Calculations on Ru₃PtGeSi₃ (P4mm, no. 99) with PBEsol+DMFT yield a largest long-lived d-shell local moment in the paramagnetic state of 0.113 μ_B, a largest unscreened (instantaneous) d-shell local moment of 1.428 μ_B and a quasiparticle mass enhancement of 1.072.